Simulation summary

Sr₄Te₂Br₃Cl in Cm, No. 8 by HSE06+D3(BJ) -> ΔH_f -2.37 eV atom⁻¹
C₂MgN₂S₂ in P2₁/c, No. 14 by r²SCAN+D3(BJ) -> ΔH_f -0.29 eV atom⁻¹